Simulation summary

Q: What does DFT (PBEsol) give for the (010) surface of Al$_2$PtCo (#26) (d$_{slab}$ = 10.3 Å)?
A: The specific surface energy is 2.16 J/m².

Task: estimate the DFT (r2SCAN) result for the (100) surface of Al$_2$InSbAs$_2$ (#44) (d$_{slab}$ = 10.5 Å).
Answer: specific surface energy 0.63 J/m²